Calculated properties

formula & case & method & remark & shortest nonbonded distance from adsorbate Si to surface F [Å] & largest change in Si-N bond length on adsorption [Å] & largest change in Si-H bond length on adsorption [Å] \\
\hline
trisilylamine adsorbed on fluorinated rutile SnO2(110), with 4.7 terminal F and 4.7 bridging F per nm² & coverage 0.78 per nm², intact & r2SCAN+rVV10 & the gap nearly closes, so it's sensitive to the cell and method; at best metastable, as a reacted form is lower in r2SCAN+rVV10 & 3.14 & 0.019 & -0.010 \\